Task: estimate the r2SCAN+U+rVV10 result for Cs₃VCl₆ (P2₁/c, monoclinic).
Answer: Bader partial charge averaged over Cs sites 0.87 e, Bader partial charge averaged over V sites 1.81 e and Bader partial charge averaged over Cl sites -0.74 e

Q: What does r²SCAN give for Ba₈Pd₂In₃ (C2/m, monoclinic)?
A: The Bader partial charge averaged over Ba sites is 0.98 e, the Bader partial charge averaged over Pd sites is -1.71 e and the Bader partial charge averaged over In sites is -1.46 e.

Task: estimate the r²SCAN result for Ca2Ni4Ga3Si (P-4m2).
Answer: Bader partial charge averaged over Ca sites 1.40 e, Bader partial charge averaged over Ni sites -0.62 e, Bader partial charge averaged over Ga sites -0.07 e and Bader partial charge averaged over Si sites -0.09 e

Q: What does r2SCAN+rVV10 give for Cu2Se3O6 (P-1)?
A: The Bader partial charge averaged over Cu sites is 1.10 e, the Bader partial charge averaged over Se sites is 1.42 e and the Bader partial charge averaged over O sites is -1.08 e.

Q: What does r2SCAN+rVV10 give for Ba₅YTe₆ (C2/m, monoclinic)?
A: The Bader partial charge averaged over Ba sites is 1.35 e, the Bader partial charge averaged over Y sites is 1.85 e and the Bader partial charge averaged over Te sites is -1.44 e.

Task: estimate the r2SCAN+rVV10 result for C6H12PN3 (R3m).
Answer: Bader partial charge averaged over C sites 0.24 e, Bader partial charge averaged over H sites 0.04 e, Bader partial charge averaged over P sites 1.33 e and Bader partial charge averaged over N sites -1.07 e

Q: What does r2SCAN+rVV10 give for MgHfCl6 (P-31c)?
A: The Bader partial charge averaged over Mg sites is 1.74 e, the Bader partial charge averaged over Hf sites is 2.50 e and the Bader partial charge averaged over Cl sites is -0.71 e.

Task: estimate the r²SCAN result for Cr₄RuRh (F4̄3m, cubic).
Answer: Bader partial charge averaged over Cr sites 0.36 e, Bader partial charge averaged over Ru sites -0.65 e and Bader partial charge averaged over Rh sites -0.79 e

Task: estimate the r²SCAN result for SrAuSi (P2₁3, cubic).
Answer: Bader partial charge averaged over Sr sites 1.40 e, Bader partial charge averaged over Au sites -1.48 e and Bader partial charge averaged over Si sites 0.09 e

Task: estimate the r²SCAN result for Ca₂PtZn₇ (P4̄m2, tetragonal).
Answer: Bader partial charge averaged over Ca sites 1.40 e, Bader partial charge averaged over Pt sites -1.18 e and Bader partial charge averaged over Zn sites -0.23 e

Q: What does r²SCAN give for Y₂Pd₂Sn (Cmmm, orthorhombic)?
A: The Bader partial charge averaged over Y sites is 1.69 e, the Bader partial charge averaged over Pd sites is -1.20 e and the Bader partial charge averaged over Sn sites is -0.98 e.

Q: What does r2SCAN+rVV10 give for Cs₂KBi₂Cl₉ (P321, trigonal)?
A: The Bader partial charge averaged over Cs sites is 0.88 e, the Bader partial charge averaged over K sites is 0.90 e, the Bader partial charge averaged over Bi sites is 1.71 e and the Bader partial charge averaged over Cl sites is -0.68 e.

Q: What does r2SCAN+U+rVV10 give for CsRb₂CrCl₆ (P2₁/c, monoclinic)?
A: The Bader partial charge averaged over Cs sites is 0.87 e, the Bader partial charge averaged over Rb sites is 0.87 e, the Bader partial charge averaged over Cr sites is 1.69 e and the Bader partial charge averaged over Cl sites is -0.72 e.

Q: What does r²SCAN give for Ti₃VZn₄ (Pmmm, orthorhombic)?
A: The Bader partial charge averaged over Ti sites is 1.02 e, the Bader partial charge averaged over V sites is 0.52 e and the Bader partial charge averaged over Zn sites is -0.89 e.

Task: estimate the r²SCAN result for Zn2PtO4 (P4322).
Answer: Bader partial charge averaged over Zn sites 1.35 e, Bader partial charge averaged over Pt sites 1.59 e and Bader partial charge averaged over O sites -1.07 e

Task: estimate the r²SCAN result for Hf2TiNi2Pd2As4 (Pm).
Answer: Bader partial charge averaged over Hf sites 1.69 e, Bader partial charge averaged over Ti sites 1.45 e, Bader partial charge averaged over Ni sites -0.16 e, Bader partial charge averaged over Pd sites -0.48 e and Bader partial charge averaged over As sites -0.89 e